First-principles data

| crystal | symmetry | method | remark | formation enthalpy [eV per atom] |
|---|---|---|---|---|
| InGaAlN3 | P21 | PET-OMat-S+D3(BJ) (machine-learned potential) | - | -0.73 |
| Cd2Hg3ZnSe6 | Cm | r2SCAN | - | -0.50 |
| chalcopyrite CuAlS2 | I-42d | r2SCAN+D3(BJ) | doubtful: it includes the strain energy of another functional's geometry | -1.02 |
| Mg3ZnSO3 | Amm2 | PBEsol | - | -1.97 |